DFT (r2SCAN) predicts that Ir<sub>2</sub>Ni<sub>2</sub>Rh<sub>3</sub> (No. 2) has a C<sub>24</sub> of 23.0 GPa, a C<sub>25</sub> of 13.1 GPa, a C<sub>26</sub> of -40.0 GPa, a C<sub>34</sub> of -26.3 GPa, a C<sub>35</sub> of 11.7 GPa and a C<sub>36</sub> of 16.5 GPa.
DFT (r2SCAN) gives Mg<sub>6</sub>Pt<sub>5</sub>Rh (No. 65) a C<sub>11</sub> of 222 GPa, a C<sub>12</sub> of 69.0 GPa, a C<sub>13</sub> of 126 GPa, a C<sub>22</sub> of 222 GPa, a C<sub>23</sub> of 126 GPa and a C<sub>33</sub> of 128 GPa.
DFT (r2SCAN) gives AgCoHf<sub>4</sub> (No. 123) a C<sub>11</sub> of 230 GPa, a C<sub>12</sub> of 56.1 GPa, a C<sub>13</sub> of 98.6 GPa, a C<sub>33</sub> of 160 GPa, a C<sub>44</sub> of 77.2 GPa and a C<sub>66</sub> of 56.6 GPa.
r²SCAN+rVV10 gives HgTe<sub>2</sub>Zn (No. 8) a C<sub>44</sub> of 23.1 GPa, a C<sub>55</sub> of 19.2 GPa, a C<sub>66</sub> of 13.7 GPa, a C<sub>15</sub> of 2.2 GPa, a C<sub>25</sub> of 5.4 GPa and a C<sub>35</sub> of -8.0 GPa.
DFT (r2SCAN) predicts that Ge<sub>2</sub>NbRu<sub>3</sub> (No. 123) has a C<sub>11</sub> of 356 GPa, a C<sub>12</sub> of 165 GPa, a C<sub>13</sub> of 198 GPa, a C<sub>33</sub> of 348 GPa, a C<sub>44</sub> of 62.7 GPa and a C<sub>66</sub> of 87.4 GPa.
r²SCAN+rVV10 gives Cr<sub>2</sub>O<sub>8</sub>Pt (No. 12) a C<sub>46</sub> of -23.9 GPa.
DFT (r2SCAN) predicts that Hf5NbSi4 (P4/m) has a C<sub>16</sub> of -3.3 GPa.
DFT (r2SCAN) gives Au<sub>2</sub>OSc<sub>4</sub> (No. 139) a C<sub>11</sub> of 135 GPa, a C<sub>12</sub> of 114 GPa, a C<sub>13</sub> of 83.9 GPa, a C<sub>33</sub> of 160 GPa, a C<sub>44</sub> of 12.8 GPa and a C<sub>66</sub> of 68.6 GPa.
r²SCAN+rVV10 predicts that InSnTe (R-3m) has a C<sub>11</sub> of 60.8 GPa, a C<sub>12</sub> of 20.4 GPa, a C<sub>13</sub> of 13.8 GPa, a C<sub>33</sub> of 37.2 GPa, a C<sub>44</sub> of 10.6 GPa and a C<sub>14</sub> of -1.3 GPa.
DFT (r2SCAN) gives O<sub>5</sub>SiW (No. 15) a C<sub>44</sub> of 32.8 GPa, a C<sub>55</sub> of 143 GPa, a C<sub>66</sub> of 72.8 GPa, a C<sub>15</sub> of 57.1 GPa, a C<sub>25</sub> of 3.4 GPa and a C<sub>35</sub> of -67.5 GPa.
DFT (r2SCAN) predicts that AgAl<sub>7</sub>Sr<sub>2</sub> (No. 115) has a C<sub>11</sub> of 97.4 GPa, a C<sub>12</sub> of 37.6 GPa, a C<sub>13</sub> of 38.4 GPa, a C<sub>33</sub> of 121 GPa, a C<sub>44</sub> of 40.5 GPa and a C<sub>66</sub> of 36.1 GPa.
DFT (r2SCAN) predicts that gamma-NOTa has a C<sub>44</sub> of 58.0 GPa, a C<sub>55</sub> of 54.8 GPa, a C<sub>66</sub> of 63.4 GPa, a C<sub>15</sub> of -0.6 GPa, a C<sub>25</sub> of -5.9 GPa and a C<sub>35</sub> of -8.4 GPa.